Simulation summary

rev-vdW-DF2 gives the surface reaction WO(C2H5)F3(ads) + H(ads) → WOF3(ads) + C2H6(ads) on W(110) a transition-state W–C bond length for the bond being broken of 2.33 angstrom, a carbon-hydrogen distance in the activated complex (bond being formed) of 1.46 angstrom, a TS imaginary mode frequency with a frozen slab (absolute value) of 822 cm^-1, a transition-state net Bader charge of the adsorbate of -1.57 e and a change in forward activation energy on including zero-point energy of 0.03 eV.